Computed values

At the DFT (r2SCAN) level, S substituting for Ti at the (131) twin boundary in C54 TiSi2 (one solute atom per 0.73 nm², with a the shortest axis and c the longest) (remark: not checked against measurements; the solute relaxes over 1 Å off that site) shows a segregation energy at the most stable site, relative to a substitutional site in bulk TiSi2 (negative = favorable segregation) of -0.79 eV.